Calculated properties

| formula | space group | case | method | result |
|---|---|---|---|---|
| Mg3Lu4Ga | P4/mmm | - | DFT (LDA) | electronic DOS in a window of about ±0.2 eV centered on the Fermi energy 0.879 states/eV per atom |
| Nb7Ru | Im-3m | +1.5% uniaxial strain along [001] | mBEEF | electronic DOS in a window of about ±0.2 eV centered on the Fermi energy 1.065 states/eV per atom |
| tetragonal CaGa6Hg | P4/mmm, No. 123 | pressurized to 5 GPa | DFT (LDA) | electronic DOS in a window of about ±0.2 eV centered on the Fermi energy 0.255 states/eV per atom |
| orthorhombic OP3Zr4 | Cmmm, No. 65 | shear strain of +2.4% between the [001] and [010] directions | DFT-r2SCAN | electronic DOS in a window of about ±0.2 eV centered on the Fermi energy 0.520 states/eV per atom; strain energy per atom 1.604 meV atom⁻¹; τ 1.274 GPa |
| trigonal STeTi | P3m1, No. 156 | - | MS-PBEl | electronic DOS in a window of about ±0.2 eV centered on the Fermi energy 0.373 states/eV per atom |
| rhombohedral Ag5PdSn2 | R3m, No. 160 | - | AM05 | electronic DOS in a window of about ±0.2 eV centered on the Fermi energy 0.299 states/eV per atom |
| TaAgGa2 | P4/mmm | on the lattice of TaCuGa2 | AM05 | electronic DOS in a window of about ±0.2 eV centered on the Fermi energy 0.235 states/eV per atom; average electron speed at the Fermi level 7.420 10⁵ m/s |
| orthorhombic CoPt5 | Cmmm, No. 65 | - | LAK | electronic DOS in a window of about ±0.2 eV centered on the Fermi energy 0.710 states/eV per atom; DOS spin polarization near EF -20.35 %; maximum spin magnetic moment on a single atom 2.341 μB |
| orthorhombic SnZr | Cmcm, No. 63 | - | DFT-r2SCAN | electronic DOS in a window of about ±0.2 eV centered on the Fermi energy 0.463 states/eV per atom; average electron speed at the Fermi level 3.722 10⁵ m/s |
| trigonal CHf6N2 | P-31m, No. 162 | - | DFT-PBEsol | electronic DOS in a window of about ±0.2 eV centered on the Fermi energy 0.867 states/eV per atom |
| cubic Ag2AlTi | Fm-3m, No. 225 | fixed TiCu2Al cell | DFT-HSE06 | electronic DOS in a window of about ±0.2 eV centered on the Fermi energy 0.350 states/eV per atom; average electron speed at the Fermi level 5.957 10⁵ m/s; Voigt–Reuss–Hill shear modulus 64.32 GPa; modulus of elasticity (Hill average) 179.6 GPa; elastic stiffness coefficient c11 307.5 GPa; elastic stiffness coefficient c12 278.7 GPa |
| HfCoGa2 | Cmcm | +2% biaxial strain in the (100) plane | DFT-HSE06 | electronic DOS in a window of about ±0.2 eV centered on the Fermi energy 0.316 states/eV per atom |